Calculated properties

| formula | symmetry | case | functional | result |
|---|---|---|---|---|
| rhombohedral Ba3Sr3NbO8 | R-3m | at 300 K | DFT (r2SCAN) | percentage ratio of third-order to harmonic forces under classical thermal sampling 22; percentage contribution of four-phonon processes to the scattering of heat-carrying phonons 9; percentage contribution of tunneling to thermal conductivity 22 |
| monoclinic In3AsSe3 | Cm | electron transport | HSE06 with spin–orbit coupling | S at carrier concentration 1e+18 cm⁻³ and T = 600 K -314 μV/K; S at carrier concentration 1e+19 cm⁻³ and T = 600 K -139 μV/K; S at carrier concentration 1e+20 cm⁻³ and T = 600 K -45 μV/K |